Calculated properties

Calculations on a neutral As vacancy (next to 1 Al and 3 Ga) in CuPt-ordered GaAlAs2 [R3m] (28-atom cell, from the pure elements) with PET-MAD-S 1.6 (machine-learned potential) yield a formation energy E<sub>f</sub> of 3.92 eV.
Calculations on a neutral Ga vacancy defect in scandium gallium aluminum oxide (ScGaAl<sub>2</sub>O<sub>6</sub>) [R3] (relative to the pure elements, supercell of 40 atoms) with PET-OMat-S (machine-learned potential) yield a formation energy E<sub>f</sub> of 7.89 eV.
Calculations on a neutral N vacancy in Nb2CN [Pmmn] (32-atom cell, from the pure elements) with GGA-PBEsol yield a formation energy E<sub>f</sub> of 1.52 eV.
With GGA-PBEsol, we obtain for a neutral Mg vacancy defect in magnesium zinc oxide (MgZnO<sub>2</sub>) [R-3m] (relative to the pure elements, supercell of 64 atoms) a formation energy E<sub>f</sub> of 7.02 eV.
Calculations on a neutral Mg vacancy defect in magnesium zinc selenide (MgZn<sub>2</sub>Se<sub>3</sub>) [P3m1] (relative to the pure elements, supercell of 24 atoms) with MACE-MPA-0+D3(BJ) (machine-learned potential) yield a formation energy E<sub>f</sub> of 4.06 eV.
With r2SCAN meta-GGA, we obtain for a neutral Zr-on-Hf antisite defect (site 1 of 2) in hafnium zirconium oxide (Hf<sub>3</sub>ZrO<sub>8</sub>) [Pmm2] (relative to the pure elements, supercell of 48 atoms) a formation energy E<sub>f</sub> of 0.10 eV.
With SevenNet-0 (machine-learned potential), we obtain for a neutral Ge vacancy defect in GeMg<sub>2</sub>O<sub>6</sub>Si [R3] (relative to the pure elements, supercell of 40 atoms) a formation energy E<sub>f</sub> of 10.00 eV.
With r²SCAN+rVV10, we obtain for a neutral W-on-Se antisite (site 1 of 4) in TaW2MoSe8 [Pmm2] (24-atom cell, from the pure elements) a formation energy E<sub>f</sub> of 4.58 eV.
Calculations on a neutral Hf vacancy defect in delta-HfN (Hf-rich limit, 32-atom supercell) with PET-OMat-S (machine-learned potential) yield a formation energy E<sub>f</sub> of 2.01 eV.
Calculations on a neutral Al-on-In antisite defect (site 3 of 3) in indium aluminum phosphide (In<sub>5</sub>AlP<sub>6</sub>) [P-4m2] (relative to the pure elements, supercell of 24 atoms) with PET-OMat-S+D3(BJ) (machine-learned potential) yield a formation energy E<sub>f</sub> of -0.75 eV.
Calculations on a neutral In-on-As antisite defect (next to 2 Al and 2 In) in Al<sub>3</sub>As<sub>2</sub>InSb<sub>2</sub> [Pmm2] (relative to the pure elements, supercell of 32 atoms) with DFT-LDA (remark: doubtful: it includes the strain energy of another functional's geometry) yield a formation energy E<sub>f</sub> of 2.17 eV.
With PET-OMAD-S (machine-learned potential), we obtain for a neutral single vacancy (site 1 of 2) in dhcp Pd [P6<sub>3</sub>/mmc] (relative to the pure elements, supercell of 36 atoms) a formation energy E<sub>f</sub> of 1.40 eV.
With PET-MAD-S 1.6 (machine-learned potential), we obtain for a neutral H interstitial in SrSi2 [P4332] (24-atom cell, Si-rich) a formation energy E<sub>f</sub> of 0.34 eV.
Calculations on the neutral Ti self-interstitial in benitoite (BaO<sub>9</sub>Si<sub>3</sub>Ti) (relative to the pure elements, supercell of 28 atoms) with PET-OMat-S (machine-learned potential) yield a formation energy E<sub>f</sub> of 3.43 eV.
With GGA-PBEsol, we obtain for a neutral Ta vacancy defect in a sheet of tantalum selenide (TaSe<sub>2</sub>) (Ta-rich limit, 36-atom supercell) (remark: doubtful: it includes the strain energy of another functional's geometry) a formation energy E<sub>f</sub> of 4.82 eV.
With r2SCAN meta-GGA, we obtain for a neutral Al vacancy defect in CsCl-type AlRu (Ru-rich limit, 32-atom supercell) a formation energy E<sub>f</sub> of 3.22 eV.
With DFT-LDA, we obtain for a neutral Ga vacancy defect (site 2 of 4) in indium gallium aluminum phosphide (InGa<sub>4</sub>AlP<sub>6</sub>) [P3m1] (relative to the pure elements, supercell of 36 atoms) (remark: doubtful: it includes the strain energy of another functional's geometry) a formation energy E<sub>f</sub> of 4.49 eV.
With PET-OMat-S (machine-learned potential), we obtain for a neutral N vacancy defect (site 2 of 4) in α-N<sub>4</sub>Si<sub>3</sub> (Si-rich limit, 28-atom supercell) a formation energy E<sub>f</sub> of 2.81 eV.
With RPBE, we obtain for a neutral Cu interstitial in Si [I41/amd] (under -0.8% of biaxial strain in the (001) plane, 32-atom cell, from the pure elements) (remark: doubtful: it includes the strain energy of another functional's geometry) a formation energy E<sub>f</sub> of 1.89 eV.
Calculations on a neutral Sn interstitial in SnCdTe2 [R-3m] (28-atom cell, from the pure elements) with r2SCAN meta-GGA (remark: doubtful: it includes the strain energy of another functional's geometry) yield a formation energy E<sub>f</sub> of 2.48 eV.
With GGA-PBEsol, we obtain for a neutral B interstitial in TaAs [P-6m2] (36-atom cell, As-rich) a formation energy E<sub>f</sub> of 2.05 eV.
With r2SCAN meta-GGA, we obtain for the neutral H interstitial in wurtzite BN (B-rich limit, 36-atom supercell) (remark: doubtful: it includes the strain energy of another functional's geometry) a formation energy E<sub>f</sub> of 5.48 eV.
With MACE-MPA-0 (machine-learned potential), we obtain for a neutral O vacancy defect in aluminum gallium oxide (Al<sub>3</sub>GaO<sub>6</sub>) [R-3] (relative to the pure elements, supercell of 40 atoms) a formation energy E<sub>f</sub> of 6.39 eV.
Calculations on a neutral Sr vacancy defect in AsCaISr [Pmm2] (relative to the pure elements, supercell of 32 atoms) with r2SCAN meta-GGA yield a formation energy E<sub>f</sub> of 3.30 eV.